tetragonal AgIn8 in No. 139, (100) surface plane, slab thickness = 19.6 Å by PBEsol => work function 3.94 eV
tetragonal Ga2OY4 in No. 139, (100) surface plane, slab thickness = 6.7 Å by PBEsol => work function 2.92 eV
rhombohedral AlS2Sn in No. 166, (11-20) surface plane, slab thickness = 6.9 Å by PBEsol => work function 5.44 eV
tetragonal PtSiSm in No. 109, (100) surface plane, slab thickness = 4.2 Å by PBEsol => work function 3.04 eV
MgMnAu2, (110) film, about 9 Å thick by HSE03 => work function 4.14 eV
cubic InPdRhY in No. 216, (110) surface plane, slab thickness = 9.4 Å by HISS => work function 3.65 eV
Ca2PPt, (010) slab, thickness: approx. 9 Å, indexing: ordered cell by vdW-DF3-opt1 => work function 3.16 eV
rhombohedral Sn2Te3 in No. 166, 2D form, number of layers: 2 by rVV10 => work function 5.07 eV